Calculated properties

At the PBE level, orthorhombic CrMnS2 (Imm2, #44) shows a formation energy per atom of -0.50 eV per atom.
At the MACE-MPA-0 (machine-learned potential) level, trigonal NiSiN2 (P3m1, #156) shows a formation energy per atom of -0.32 eV per atom.
At the LDA level, orthorhombic W2SSe3 (Pmm2, #25) (remark: doubtful: it includes the strain energy of another functional's geometry) shows a formation energy per atom of -0.71 eV per atom.
At the PBE level, tetragonal LiAg2Al (P4/mmm, #123) shows a formation energy per atom of -0.19 eV per atom.
According to PBE+D3, rhombohedral Lu2SbBi (R-3m, #166) has a formation energy per atom of -0.93 eV per atom.
At the r²SCAN level, monoclinic PdNiGeSi (Pm, #6) (remark: doubtful: it includes the strain energy of another functional's geometry) shows a formation energy per atom of -0.40 eV per atom.
According to WC, orthorhombic W2MoO9 (Cmmm, #65) has a formation energy per atom of -2.19 eV per atom.
At the LDA level, TiHf3Se4Te4 (P3m1) (remark: doubtful: it includes the strain energy of another functional's geometry) shows a formation energy per atom of -1.06 eV per atom.
At the LDA level, PbCuO2 (P4mm) shows a formation energy per atom of -0.90 eV per atom.
According to AM05, rhombohedral SnSi6C4Ge3 (R3m, #160) has a formation energy per atom of 0.17 eV per atom.
According to r2SCAN+rVV10, monoclinic Li2TaNbO6 (C2/c, #15) has a formation energy per atom of -2.83 eV per atom.
At the RPBE level, tetragonal Cu3In3Sn2 (P4mm, #99) (remark: doubtful: it includes the strain energy of another functional's geometry) shows a formation energy per atom of 0.18 eV per atom.
According to WC, MgHgZn2S4 (P3m1) (P3m1 order with 10% unlike pairs) (remark: doubtful: it includes the strain energy of another functional's geometry) has a formation energy per atom of -0.79 eV per atom.
At the PET-OMAD-S (machine-learned potential) level, Ge3Si3N8 (P3) shows a formation energy per atom of -0.72 eV per atom.
At the PBEsol level, tetragonal Ba2ZrTaO6 (P4/mmm, #123) shows a formation energy per atom of -3.40 eV per atom.
According to PET-OMat-S (machine-learned potential), cubic Ge5SiN8 (F-43m, #216) has a formation energy per atom of -0.12 eV per atom.